When the reaction O-Fe(C5H5)* + H2O → O-Fe(OH)* + CpH (co-reactant's ligand exchange; following O-H* + FeCp2 → O-Fe(C5H5)* + CpH; the grafted Fe is bonded to one O and one OH of the surface) on OH-terminated α-cristobalite SiO2(101), 4.9 single SiOH/nm² (lateral cell area of 1.63 nm²) is calculated with r2SCAN+rVV10 (remark: not checked against measurements), the reactant adsorption energy (negative if bound) is -0.85 eV, the E_rxn (separated products vs. separated reactants) is 0.57 eV, the reaction energy ΔE, separated reactants → separated products, at the most favorable site found is 0.28 eV, the energy of reaction from isolated reactants to adsorbed products, before any product desorbs is -0.53 eV and the product desorption energy is 1.10 eV. We ran r2SCAN+rVV10 on Ca-doped wurtzite ZnS with Ca on 33.3% of cation sites (zero external stress, random alloy modelled by one Zn32Ca16S48 SQS, no domain walls) (remark: not checked against measurements) and found that its elastic stiffness C11 is 44 GPa, its elastic stiffness C12 is 19 GPa, its elastic stiffness C13 is 14 GPa, its elastic stiffness C33 is 54 GPa and its elastic stiffness C44 is 16 GPa. We ran LC-ωPBE-D3(BJ)/SMD//B3LYP-D4 on OH⁻-induced splitting of SiH2(GeH3)-GeH3 (SiGe model cluster) at its Si–Ge bond under aqueous conditions (no further explicit solvent waters, etchant at 1 M, associative pathway) (remark: this method missed its lab check; the change with temperature is unreliable; with so few waters the barrier may be far off; ωB97M-V's barriers for Ge and SiGe are far above those from measured etch rates) and found that its log₁₀(k_TST/s⁻¹) per bond (80 °C, [etchant] = 1 M) is 7.2. We ran rev-vdW-DF2 on atomic C adsorbed on Al-terminated γ-TiAl(110) precovered with 13.9 N per nm² (lateral cell area: 1.37 nm²) (remark: the surface itself rearranges; the layer rearranges into a higher form than its reference, and a lower one may exist; the layer has a lower arrangement that the search missed; may include a further rebuilding of the surface) and found that its shortest C–Ti bond length between adsorbate and surface is 2.06 Å and its shortest C–Al bond length between adsorbate and surface is 2.11 Å. We ran binary-encounter-Bethe (BEB) theory on Hartree-Fock orbitals with an ωB97M-V threshold on gaseous SiH3(dmp) (name: (3-dimethylaminopropyl)silane) (remark: this method missed its lab check) and found that its maximum total electron ionization cross section σ_max is 19.7 Å². We ran r2SCAN+rVV10 on layered hexagonal (held flat) GaN with Mg on 16.7% of the cation sites and Zr on 16.7% of the cation sites (clamped to the wurtzite phase's (0001) plane at -2% biaxial strain, one quasi-random Ga32Mg8Zr8N48 cell) and found that its ECN of N is 3.1 and its mean interatomic distance from N to its bonded neighbors is 1.877 Å. We ran harmonic transition-state theory on r2SCAN+rVV10//rev-vdW-DF2 on CH3OH(ads) → CH3O(ads) + H(ads) on Ru(0001) at a CO precoverage of 9.8 nm⁻² (lateral cell area: 1.02 nm²) (remark: the same calculation in rev-vdW-DF2 missed its lab check on clean surfaces' barriers; the barrier may be too high, as the path starts above the reactants' lowest state; any barrier to entering the layer is left out) and found that its common logarithm of the reaction probability per surface collision from the gas phase at 300 °C, layer blocking not included is -1.8. We ran hybrid DFT (HSE06) on a Ga-site vacancy with H added, near the interface of Al2O3 on In0.5Ga0.5As(001) terminated by As (top interface Al2O3/In0.5Ga0.5As(001) with As termination, no. 1, 5.4 Å on the In0.5Ga0.5As side) (remark: one site in one model; this method missed its lab check) and found that its A_iso(75As) of the atom with the highest spin population, q = +1 is 553.0 MHz. We ran r2SCAN with half a core hole on an O atom (neighbours Ga at 1.85 Å (which has 4 O), Ga at 1.92 Å (4 O), In at 2.11 Å (5 O); 2.26 Å from the defect) at an O vacancy (charge +2; the missing O was bonded to 1 In and 2 Ga; nearest metals Ga at 2.0 Å, Ga at 2.3 Å, In at 2.5 Å, Ga at 2.9 Å and Ga at 3.1 Å) in amorphous InGaO_x (In/Ga = 1/2) (remark: such values missed their lab check; a learned potential made the glass) and found that its O K-edge absorption onset shift relative to the same atom without the defect is 0.32 eV and its centre-of-gravity shift of the O K-edge absorption spectrum with respect to the same atom in the defect-free cell is -0.60 eV. When TaN in P-62m (ε-phase structure, in shear on (01-10) along [0001], other stresses relaxed) is calculated with RPBE (remark: not checked against measurements; in r2SCAN an instability sets in before the peak), the engineering shear strain γ at the ideal shear strength is 24.5 %. When the tetragonal (P42/nmc) phase of HfO2 doped with Y on 6.25% of cation sites, with 1.56% of the O sites vacant for charge compensation (in-plane cell vectors of the polar phase's (111) plane scaled by +3% biaxial strain, own orientation of lowest energy, one special quasi-random Hf30Y2O63 cell) is calculated with DFT (r2SCAN) (remark: the same calculation in r2SCAN+rVV10 missed its lab check; the tetragonal cell is distorted, and is tetragonal only on average), the total energy difference with respect to the Pca2_1 ferroelectric film is -4.7 meV per formula unit. When the gas-phase dissociative ionization e⁻ + TeMePh → TePh⁺ + CH3 + 2 e⁻ is calculated with r2SCAN-D4//ωB97X-D3(BJ) (remark: not checked against measurements), the thermodynamic energy threshold E_thr at 0 K is 9.79 eV.